First-principles data

Task: estimate the r2SCAN with a full core hole result for an O atom (neighbours Ga at 1.84 Å (which has 4 O), Ga at 1.96 Å (5 O), In at 2.11 Å (5 O); 2.43 Å from the defect) at an O vacancy (charge +2; the missing O was bonded to 1 In, 1 Ga and 1 Zn; nearest metals In at 2.5 Å, Zn at 2.7 Å, Ga at 2.8 Å, Zn at 3.0 Å and In at 3.1 Å) in reduced-density amorphous InGaZnO$_4$ (ρ = 5.24 g cm⁻³) (broadening of 1 eV, energy axis shifted so the ZnO peak matches experiment) (remark: not checked against measurements; a learned potential made the glass).
Answer: X-ray absorption cross-section σ at O K-edge peak 1 of 4 1.17 Mb, maximum cross-section σ$_{max}$ of O K-edge absorption peak 2 of 4 0.93 Mb, O K-edge XAS peak height (absolute cross section, 3rd of 4 peaks) 0.40 Mb and O K-edge absorption cross section at the 4th of 4 peaks 0.41 Mb

Q: What does hybrid DFT (HSE06) give for substitutional P on the O site (PO) in baddeleyite-type HfO$_2$ (O sublattice position coordinated by 4 Hf atoms, mean separation 2.20 Å, total spin magnetization 1 μB (charge state +4), 0 μB (charge state +3)) (remark: it has rearranged away from the named sites; one charge is never the lowest (negative U); the host also self-traps holes; such values missed their lab check)?
A: The full width at half maximum of the emission band at 0 K for hole capture at charge +3 is 0.48 eV.

Task: estimate the r2SCAN with HSE06 band edges result for Na on Si's site in alpha-quartz SiO2 in P3221.
Answer: most positive stable charge 3 e and lowest thermodynamically stable charge state -3 e

Q: What does harmonic transition-state theory on rev-vdW-DF2 give for the reaction Ru(dmbd)(CO)3* → Ru(dmbd)(CO)2* + CO* on Ru(0001) precovered with 10.1 H per nm² (1.59 nm² cell, dmbd: 2,3-dimethylbutadiene) (remark: this method missed its lab check on clean surfaces' barriers; the search may have missed a lower arrangement of the layer; may be too fast, as any rise to the separated fragments isn't counted)?
A: The log10(k$_1$/s⁻¹), forward step, T = 200 °C is 11.1, the log10(k$_1$/s⁻¹), forward step, T = 300 °C is 11.5, the log10(k$_1$/s⁻¹), forward step, T = 400 °C is 11.8 and the log10 γ (reaction probability per gas-phase collision with the surface, no blocking by the layer, 300 °C) is 0.0.